Simulation summary

- monoclinic Sc3SbSe2(010) surface [No. 15], 5.9 Å thick film: DFT-HSE06 workfunction 3.69 eV
- Hf2MoRu [P4/mmm], (110) surface, 4.6 Å film: DFT-HSE06 workfunction 3.89 eV
- tetragonal BaGaAl intermetallic [No. 129], (100) slab, 11.1 Å thick film: SCAN+rVV10 workfunction 2.78 eV
- tetragonal TiZn intermetallic [No. 123], (101) slab, 9.0 Å thick film: DFT-HSE06 workfunction 4.34 eV
- hexagonal hafnium molybdenum nitride HfMoN2(11-20) surface [No. 187], 8.8 Å thick film: DFT-PBEsol workfunction 4.07 eV
- cubic MgPdAuZn intermetallic [No. 216], (110) slab, 11.1 Å thick film: DFT-HSE06 workfunction 4.32 eV
- orthorhombic nickel arsenide Ni5As2(110) surface [No. 72], 10.3 Å thick film: HSE12s workfunction 4.73 eV
- CaRuB [P4/nmm], (100) surface, 9.9 Å film: mBEEF workfunction 3.57 eV
- monoclinic barium silver antimonide BaAg3Sb2(100) surface [No. 12], 7.9 Å thick film: DFT-PBEsol workfunction 3.50 eV
- trigonal vanadium molybdenum phosphide VMoP2(10-10) surface [No. 164], 10.9 Å thick film: DFT-r2SCAN workfunction 4.88 eV
- Ru4Ni3, (100) film, about 8 Å thick ({221} on the underlying cubic axes): optB86b-vdW workfunction 4.83 eV
- cubic Cr2FeAl intermetallic [No. 216], (110) slab, 4.0 Å thick film: PBEsol+SOC (remark: doubtful) workfunction 4.68 eV
- TiTaMo4 [Cmmm], (010) surface, 9.5 Å film: DFT-PBEsol workfunction 4.06 eV
- tetragonal lanthanum tantalum germanide LaTaGe(100) surface [No. 129], 4.0 Å thick film: r2SCAN+SOC workfunction 3.08 eV
- monoclinic Nb5In2 intermetallic [No. 12], (100) slab, 5.0 Å thick film: GAM workfunction 3.60 eV
- orthorhombic TaW3Mo4 intermetallic [No. 71], (010) slab, 11.2 Å thick film: HISS workfunction 4.80 eV
- TiVAl2, (100) film, about 8 Å thick ({110} on the underlying tetragonal axes), with Ga for the outermost Al: DFT-HSE06 workfunction 4.19 eV
- Co2PtAl3 intermetallic, (110)-oriented slab, ~8 Å thick, indexed on the ordered crystal's axes: HISS (remark: doubtful) workfunction 4.92 eV
- YPd2ZnGa2 [P-3m1], (11-20) surface, 6.4 Å film: DFT-PBEsol workfunction 4.35 eV
- Fe2Ni5 [C2/m], (100) surface, 15.0 Å film: DFT-r2SCAN workfunction 4.65 eV
- monoclinic cobalt hafnium silicide Co2Hf3Si4(110) surface [No. 12], 10.7 Å thick film: DFT-r2SCAN workfunction 3.82 eV
- monoclinic Ni7In3 intermetallic [No. 12], (010) slab, 7.6 Å thick film: BLYP workfunction 3.96 eV
- rhombohedral scandium carbide Sc3C(11-20) surface [No. 166], 9.8 Å thick film: DFT-r2SCAN workfunction 3.04 eV
- rhombohedral nickel iodide NiI3 [No. 148], 2D sheet, 2-layer stack: HSE06+D3(BJ) workfunction 6.20 eV